First-principles data

crystal & symmetry & system & theory & remark & result & experiment \\
\hline
ramsdellite TiO$_{2}$ & - & under 5 GPa pressure & r2SCAN & without LO-TO splitting & top optical phonon 897 cm-1 & TiO2 (rutile, P42/mnm) at ambient pressure: highest zone-centre phonon 826 cm⁻¹ (Raman-active B2g mode) \\
NaYRuH$_{6}$ & F$\bar{4}$3m, cubic & - & r2SCAN & - & lowest optical phonon at the zone centre (negative if imaginary) 169.4 cm⁻¹; mean electronic relative permittivity 4.897; long-wavelength refractive index (mean over directions) 2.213; birefringence (extraordinary less ordinary index) 0.000 & - \\
Hg$_{4}$Se$_{3}$Te & Cm, monoclinic & - & r2SCAN & - & lowest optical phonon at the zone centre (negative if imaginary) 13.53 cm⁻¹ & - \\
Cr7Ge & Pm-3 & -1% biaxial strain in the (001) plane & PET-OMat-S (machine-learned potential) & - & lowest optical phonon at the zone centre (negative if imaginary) 150.4 cm⁻¹ & - \\
SrPd$_{2}$Ga & R$\bar{3}$m, rhombohedral & - & WC & - & density of states within about 0.2 eV of the Fermi level 0.469 states/eV per atom; mean Fermi velocity 6.260 10⁵ m/s & - \\
RbCdInBr$_{6}$ & P312, trigonal & in the RbCdInCl$_{6}$ lattice & PBEsol & - & computed band gap 2.73 eV & - \\
Cs$_{2}$KBr$_{3}$ & P$\bar{3}$m1, trigonal & - & PBEsol & without LO-TO splitting & top optical phonon 124 cm-1 & - \\
Ag$_{4}$Au$_{2}$TaNbSe$_{4}$S$_{4}$ & Pmm2, orthorhombic & - & r2SCAN & - & static permittivity 5.9 & - \\
BaCaAuAg & Amm2, orthorhombic & - & r2SCAN & - & density of states within about 0.2 eV of the Fermi level 0.626 states/eV per atom; mean Fermi velocity 4.614 10⁵ m/s; Drude plasma energy (mean over directions) 3.836 eV; resistivity times mean free path, ρλ (mean over directions) 18.44 10⁻¹⁶ Ω m² & - \\
RuN2 & Pnnm & +4.5% uniaxial strain along [001], other dimensions held & SCAN & doubtful: the average over energy may be far from the value at the Fermi level itself, and can even change the other way & density of states within about 0.2 eV of the Fermi level 0.401 states/eV per atom & - \\
Zr$_{8}$Ni$_{3}$Ge & P422, tetragonal & in the Zr$_{8}$Si$_{3}$Ge lattice & r2SCAN & without LO-TO splitting & top optical phonon 212 cm-1 & - \\
LaGaSe$_{2}$ & P2$_{1}$, monoclinic & under 2 GPa pressure & PBEsol & without LO-TO splitting & top optical phonon 228 cm-1 & - \\
RbGaGe & P6$_{3}$/mmc, hexagonal & - & PBEsol & - & lowest optical phonon at the zone centre (negative if imaginary) 39.23 cm⁻¹ & - \\
NbVRh$_{2}$Pt$_{2}$Zn$_{2}$ & C222, orthorhombic & - & SevenNet-0 (machine-learned potential) & - & transverse speed of sound in a polycrystal 1.675 km/s; elastic Debye temperature 230.0 K & - \\
IrAgCu$_{2}$Al$_{4}$ & Cmm2, orthorhombic & - & r2SCAN & - & phonon-limited resistivity at 300 K 27.0 μΩ cm & - \\
HfNiPb & F-43m & - & PET-OMat-S (machine-learned potential) & - & lowest optical phonon at the zone centre (negative if imaginary) 136.5 cm⁻¹; mean lattice thermal conductivity at 300 K 13.43 W/(m K); mean lattice thermal conductivity at 300 K with a single isotope of each element 13.53 W/(m K) & - \\
Li$_{2}$HfCl$_{6}$ & R$\bar{3}$, rhombohedral & -2% axial strain in the [11$\bar{2}$0] direction & r²SCAN+D3(BJ) & - & lowest optical phonon at the zone centre (negative if imaginary) 91.49 cm⁻¹ & - \\
Sc$_{2}$TiNbGe$_{2}$ & P$\bar{4}$m2, tetragonal & - & PBEsol & - & lowest optical phonon at the zone centre (negative if imaginary) 123.1 cm⁻¹ & - \\
TaIr$_{3}$Al$_{2}$ & P4/mmm, tetragonal & - & SevenNet-0 (machine-learned potential) & - & lowest optical phonon at the zone centre (negative if imaginary) 61.34 cm⁻¹ & - \\
TiFeNiAl & F$\bar{4}$3m, cubic & - & PBEsol & - & energy of formation -0.55 eV/atom & - \\
YGe3 & Cmcm & -1% uniaxial strain along [010] & PBEsol & - & density of states within about 0.2 eV of the Fermi level 0.320 states/eV per atom; energy relative to the unstrained cell 0.787 meV/atom; uniaxial stress, positive in tension -1.242 GPa & - \\
Zr2Ni2GaSb & I-42d & - & GAM & doubtful & mean electron mass 0.59 m_e & - \\
SOCl$_{2}$ & P2$_{1}$/m, monoclinic & - & HSE06+D3(BJ) & doubtful & mean electron mass 2.32 m_e & - \\
CsLuSeTe & R3m, rhombohedral & - & r²SCAN+D3(BJ)-ATM+SOC & - & hole mass (harmonic mean over directions) 0.342 m_e & - \\